HSE06 gives interstitial O near the interface of amorphous SiO2 on amorphous InGaZnO4 (model 2) (1.9 Å into the amorphous SiO2 from interface 2, bonded to 1 O at charge +1, bonded to 1 In + 1 Si at charge -2) (remark: one site in one model; the defect moves or rebonds away from this site; this method missed its lab check) a Fermi-contact term A_iso for O-17, atom of highest spin density, q = -1 of -53.6 MHz.
HSE06 gives oxygen interstitial close to the amorphous HfO2/amorphous Al2O3 interface (charge-dependent bonding (+2: 3 Hf + 1 O, -2: 4 Hf), 5.8 Å within a-HfO2 from interface 1) (remark: one site in one model; the defect moves or rebonds away from this site; its depth differs with its charge; this method missed its lab check) a Fermi-contact term A_iso for O-17, atom of highest spin density, q = -1 of -74.2 MHz.
HSE06 gives interstitial O near the interface of amorphous HfO2 on amorphous InGaZnO4 (0.0 Å into the amorphous HfO2 from interface 1, bonded to 2 O at charge +2, bonded to 1 Ga + 1 Hf + 1 Zn at charge -2) (remark: one site in one model; this method missed its lab check) a Fermi-contact term A_iso for O-17, atom of highest spin density, q = +1 of -45.2 MHz.
HSE06 predicts that Mg on Hf's site near the interface of monoclinic HfO2(001) on amorphous SiO2 (1.2 Å into the monoclinic HfO2 from interface 2, at a site bonded to 7 O) (remark: one site in one model; this method missed its lab check) has a Fermi-contact term A_iso for O-17, atom of highest spin density, q = -1 of -46.2 MHz.